* CoPO4 [Pna21]: r2SCAN+U pressure derivative of the band gap 99.4 meV/GPa, calculated V(dE_g/dV) -0.47 eV, calculated logarithmic volume derivative of the minimum direct bandgap -0.47 eV, logarithmic derivative of the magnetic moment with respect to volume -0.01, bulk modulus −V(∂P/∂V) 4.8 GPa
* SrRhSn4 [Cmcm]: r2SCAN meta-GGA calculated band gap in the presence of spin-orbit coupling 0.00 eV
* C9H7NS [P212121]: r2SCAN+rVV10 mean atomic volume 10.4 Å^3/atom
* Sr2MgTe3 [Pnma]: r2SCAN+rVV10 average Bader charge of Sr 1.50 e, average Bader charge of Mg 1.60 e, average Bader charge of Te -1.54 e